Computed values

* orthorhombic Ba3CeSe7 in No. 44: r²SCAN+rVV10 shear modulus μ 20 GPa, E-modulus 52 GPa
* monoclinic Pb6Te5 in No. 12: r²SCAN+rVV10 shear modulus μ 15 GPa, E-modulus 38 GPa
* orthorhombic Co2CuGe2 in No. 62: r²SCAN shear modulus μ 58 GPa, E-modulus 154 GPa
* monoclinic CaHf3N4 in No. 12: r²SCAN shear modulus μ 173 GPa, E-modulus 415 GPa
* orthorhombic Sm2InTe in No. 63: r²SCAN shear modulus μ 34 GPa, E-modulus 86 GPa
* orthorhombic LaAg10Al2 in No. 69: r²SCAN shear modulus μ 24 GPa, E-modulus 68 GPa
* Ca5Ga3 in I4/mcm: r²SCAN shear modulus μ 18 GPa, E-modulus 47 GPa
* In4SnS4 in Pa-3: r²SCAN shear modulus μ 18 GPa, E-modulus 44 GPa